[r²SCAN] rhombohedral Cu3NbTeSe3 (#160): electron mass (in the ab plane) = 1.1 m_e, electron mass (along c) = 1.0 m_e
[r2SCAN+rVV10] monoclinic VSe3 (#11): electron mass (at 2° from a) = 0.37 m_e, electron mass (along b) = 1.2 m_e, electron mass (at 2° from the normal to the ab plane) = 18 m_e
[r2SCAN+rVV10] monoclinic cacodylic acid (C2H7AsO2): electron mass (at 11° from c) = 0.48 m_e, electron mass (at 11° from the normal to the bc plane) = 0.52 m_e, electron mass (along b) = 0.55 m_e
[r²SCAN] monoclinic Ba3TiNb4O15 (#7): electron mass (along a) = 0.56 m_e, electron mass (along c) = 4.7 m_e, electron mass (along b) = 6.4 m_e
[r2SCAN+rVV10] hexagonal Cs4Li2BiSb (#187): electron mass (in the ab plane) = 0.18 m_e, electron mass (along c) = 0.27 m_e
[r²SCAN] triclinic Cr2RuSe4 (#2): electron mass (at 8° from [01−1]) = 2.5 m_e, electron mass (at 20° from the normal to the bc plane) = 5.3 m_e, electron mass (at 16° from [1−1−1]) = 7.6 m_e
[r2SCAN+U] monoclinic Ca2NbWO6 (#14): electron mass (along b) = 0.62 m_e, electron mass (along a) = 0.99 m_e, electron mass (normal to the ab plane) = 26 m_e
[r2SCAN+rVV10] triclinic C11H15ClN2O3S (#2): electron mass (at 16° from b) = 2.2 m_e, electron mass (at 16° from the normal to the bc plane) = 11 m_e, electron mass (at 2° from the normal to the ab plane) = 35 m_e
[r²SCAN] triclinic Hg2TcF6 (#2): electron mass (at 9° from [11−1]) = 0.37 m_e, electron mass (at 20° from [011]) = 1.4 m_e, electron mass (at 21° from the normal to the bc plane) = 2.0 m_e
[r2SCAN+rVV10] monoclinic CsBa2Br5 (#14): electron mass (along b) = 0.69 m_e, electron mass (at 15° from a) = 0.76 m_e, electron mass (at 15° from the normal to the ab plane) = 0.81 m_e
[r²SCAN] Na2SrOsO5 (Immm): electron mass (along b) = 0.54 m_e, electron mass (along c) = 2.1 m_e, electron mass (along a) = 3.1 m_e
[r2SCAN+rVV10] BaZnSn2F8 (P-1): electron mass (at 14° from [1−1−1]) = 0.80 m_e, electron mass (at 10° from [110]) = 0.90 m_e, electron mass (at 10° from [1−11]) = 1.4 m_e
[r2SCAN+U] rhombohedral NaIn2UI6 (#146): electron mass (in the ab plane) = 3.1 m_e, electron mass (along c) = 1.7 m_e
[r2SCAN+rVV10] monoclinic HgIn2SnBr4 (#12): electron mass (along b) = 0.29 m_e, electron mass (at 17° from [101]) = 0.32 m_e, electron mass (at 2° from [10−1]) = 0.44 m_e
[r2SCAN+U] monoclinic Rb2UCl5F (#8): electron mass (at 19° from a) = 18 m_e, electron mass (along b) = 22 m_e, electron mass (at 19° from the normal to the ab plane) = 30 m_e
[r2SCAN+U] CsV4Se8O24Cl (I4): electron mass (in the ab plane) = 28 m_e, electron mass (along c) = 1.9 m_e
[r2SCAN+rVV10] YInTe2 (C2/m): electron mass (at 12° from the normal to the ab plane) = 0.39 m_e, electron mass (along b) = 0.55 m_e, electron mass (at 12° from a) = 1.1 m_e
[r²SCAN] trigonal CsAc(SeO4)2 (#147): electron mass (in the ab plane) = 0.59 m_e, electron mass (along c) = 0.62 m_e
[r2SCAN+rVV10] monoclinic Cs2Y2UTe6 (#12): electron mass (along a) = 3.2 m_e, electron mass (along b) = 3.9 m_e
[r²SCAN] KCrZrS4 (Pm): electron mass (along b) = 0.31 m_e, electron mass (along [10−1]) = 11 m_e, electron mass (at 14° from [101]) = 18 m_e
[r2SCAN+U] triclinic MnIn2CrO6 (#1): electron mass (at 3° from a) = 1.5 m_e, electron mass (at 3° from c) = 2.1 m_e
[r²SCAN] NaLiIrF6 (P-31c): electron mass (in the ab plane) = 13 m_e, electron mass (along c) = 34 m_e
[r²SCAN] trigonal LiURuO6 (#163): electron mass (in the ab plane) = 4.1 m_e, electron mass (along c) = 26 m_e
[r2SCAN+rVV10] C5H4N4O (P21/c): electron mass (along c) = 1.8 m_e, electron mass (normal to the bc plane) = 7.2 m_e, electron mass (along b) = 32 m_e
[r2SCAN+rVV10] Rb2Na3I5 (C2/m): electron mass (along b) = 0.32 m_e, electron mass (at 5° from a) = 0.33 m_e, electron mass (at 5° from the normal to the ab plane) = 0.34 m_e
[r2SCAN+rVV10] orthorhombic SrLaAuTeSe2 (#63): electron mass (along a) = 0.52 m_e, electron mass (along b) = 1.1 m_e, electron mass (along c) = 1.3 m_e
[r2SCAN+rVV10] monoclinic SeIBr (#8): electron mass (at 17° from [101]) = 0.29 m_e, electron mass (along b) = 0.67 m_e, electron mass (at 2° from [10−1]) = 3.1 m_e
[r2SCAN+rVV10] monoclinic CsKNbSe2S (#12): electron mass (at 14° from the normal to the bc plane) = 0.88 m_e, electron mass (along b) = 2.1 m_e, electron mass (at 14° from c) = 2.8 m_e
[r2SCAN+U] tetragonal Pb4Fe3O8Br (#123): electron mass (in the ab plane) = 1.4 m_e, electron mass (along c) = 7.2 m_e
[r²SCAN] orthorhombic KGd2AgS4 (#63): electron mass (along a) = 0.45 m_e, electron mass (along b) = 1.3 m_e, electron mass (along c) = 23 m_e
[r²SCAN] Pb2NpO5 (Immm): electron mass (along a) = 1.6 m_e, electron mass (along b) = 15 m_e, electron mass (along c) = 27 m_e
[r2SCAN+rVV10] orthorhombic Sr3ScAs3 (#62): electron mass (along b) = 1.0 m_e, electron mass (along c) = 1.4 m_e, electron mass (along a) = 1.9 m_e